h-BN in P63/mmc, Al on B's site next to B on N's site, at the measured lattice, charge +3, spin 1/2, about Cs symmetry, nucleus: B with 3 N at 1.56 to 1.57 Å and 1 Al at 2.13 Å, part of the defect and with the most spin by PBEsol on HSE06 geometries → a_iso(¹¹B) 116 MHz, b(¹¹B) (A∥ = a + 2b) 29.8 MHz, ¹¹B quadrupolar coupling constant C_Q -0.34 MHz, net spin within the atom's Voronoi cell 0.429 electrons